{"formula": "RaSrMgMoO6", "sg": "F-43m", "xc": "r²SCAN+D3(BJ)", "remark": "doubtful", "m_h* (harmonic average over directions) [m_e]": 1.677}
{"formula": "magnesium silver tin sulfide (MgAg2SnS4)", "sg": "P-42m", "xc": "MGGAC", "m_h* (harmonic average over directions) [m_e]": 0.635}
{"formula": "Cs6B2S5O", "sg": "Pm", "xc": "r2SCAN", "remark": "doubtful", "m_h* (harmonic average over directions) [m_e]": 3.486}
{"formula": "Mg4CdSSe4", "sg": "Imm2", "xc": "PBEsol", "m_h* (harmonic average over directions) [m_e]": 0.471, "Hill shear modulus [GPa]": 15.57, "modulus of elasticity (Hill average) [GPa]": 42.37, "Poisson's ratio (Hill)": 0.360, "longitudinal sound velocity v_l (polycrystalline) [km/s]": 4.458}
{"formula": "SnZn3Se2Te2", "sg": "Amm2", "xc": "LDA", "m_h* (harmonic average over directions) [m_e]": 0.452, "Hill shear modulus [GPa]": 21.83, "modulus of elasticity (Hill average) [GPa]": 57.20, "Poisson's ratio (Hill)": 0.310, "longitudinal sound velocity v_l (polycrystalline) [km/s]": 3.698}
{"formula": "NaLi3Be2Te2S2", "sg": "Cm", "xc": "r²SCAN+rVV10", "remark": "doubtful", "m_h* (harmonic average over directions) [m_e]": 0.582}
{"formula": "LiCdAlS3", "sg": "Cm", "xc": "TASK", "m_h* (harmonic average over directions) [m_e]": 1.229}
{"formula": "BiSbSTeSe", "sg": "Cm", "xc": "r²SCAN+D3(BJ)", "m_h* (harmonic average over directions) [m_e]": 0.174, "maximum zone-centre phonon frequency ω_max of the modelled cell [cm-1]": 242.7, "mixing enthalpy with respect to C2/m BiSbSTe2 and C2/m BiSbSSe2 [meV per atom]": 7.939}
{"formula": "magnesium cadmium mercury sulfide (Mg2Cd3HgS6)", "sg": "P3m1", "xc": "LDA", "m_h* (harmonic average over directions) [m_e]": 0.310}
{"formula": "beryllium oxide (BeO2)", "sg": "Pa-3", "xc": "PBEsol", "remark": "doubtful", "m_h* (harmonic average over directions) [m_e]": 1.047}
{"formula": "Pb6Bi3IBr2", "sg": "C2/m", "xc": "TASK", "m_h* (harmonic average over directions) [m_e]": 0.112}
{"formula": "cadmium zinc aluminum oxide (CdZnAl4O8)", "sg": "F-43m", "xc": "r2SCAN", "remark": "doubtful", "m_h* (harmonic average over directions) [m_e]": 0.949}
{"formula": "GaBr2I", "sg": "P-1", "xc": "r²SCAN+D3(BJ)", "m_h* (harmonic average over directions) [m_e]": 0.973}
{"formula": "NaAuGeSe2", "sg": "P2/c", "xc": "PBEsol", "m_h* (harmonic average over directions) [m_e]": 0.378, "Hill shear modulus [GPa]": 11.99, "modulus of elasticity (Hill average) [GPa]": 31.16, "Poisson's ratio (Hill)": 0.300, "longitudinal sound velocity v_l (polycrystalline) [km/s]": 2.615}
{"formula": "BaAu2SnO2Se2", "sg": "C2", "xc": "PBEsol", "m_h* (harmonic average over directions) [m_e]": 0.698, "Hill shear modulus [GPa]": 5.46, "modulus of elasticity (Hill average) [GPa]": 14.52, "Poisson's ratio (Hill)": 0.330, "longitudinal sound velocity v_l (polycrystalline) [km/s]": 1.761}
{"formula": "Rb2NbSeBr5", "sg": "I4mm", "xc": "PBEsol", "remark": "doubtful", "m_h* (harmonic average over directions) [m_e]": 1.225}
{"formula": "SnZnS2", "sg": "C2", "xc": "r2SCAN", "m_h* (harmonic average over directions) [m_e]": 0.592}
{"formula": "rubidium aluminum telluride (RbAlTe2)", "sg": "C2/c", "xc": "r²SCAN+D3(BJ)", "m_h* (harmonic average over directions) [m_e]": 0.722}
{"formula": "zinc molybdenum oxide (ZnMoO4)", "sg": "C2/c", "xc": "r2SCAN", "m_h* (harmonic average over directions) [m_e]": 1.822}
{"formula": "LiLuC", "sg": "F-43m", "xc": "PBEsol", "m_h* (harmonic average over directions) [m_e]": 0.742, "Hill shear modulus [GPa]": 54.52, "modulus of elasticity (Hill average) [GPa]": 138.9, "elastic stiffness c11 [GPa]": 238.2, "elastic stiffness c12 [GPa]": 34.61}
{"formula": "rubidium lithium arsenide (RbLi2As)", "sg": "Fm-3m", "xc": "LDA", "m_h* (harmonic average over directions) [m_e]": 0.237}
{"formula": "Al2Cl2IBr3", "sg": "P1", "xc": "r²SCAN+D3(BJ)", "m_h* (harmonic average over directions) [m_e]": 1.320, "maximum zone-centre phonon frequency ω_max of the modelled cell [cm-1]": 396.1, "mixing enthalpy with respect to P1 AlClBr2 and P1 AlClI2 [meV per atom]": 5.871}
{"formula": "Na3Ir3SeS5", "sg": "Cm", "xc": "LDA", "remark": "doubtful", "m_h* (harmonic average over directions) [m_e]": 0.923}
{"formula": "BaSrAg4S4", "sg": "C2/m", "xc": "PBEsol", "m_h* (harmonic average over directions) [m_e]": 0.328, "Hill shear modulus [GPa]": 23.11, "modulus of elasticity (Hill average) [GPa]": 61.84, "maximum zone-centre phonon frequency ω_max of the modelled cell [cm-1]": 267.7, "mixing enthalpy with respect to P-3m1 SrAg2S2 and P-3m1 BaAg2S2 [meV per atom]": 5.765, "Poisson's ratio (Hill)": 0.338}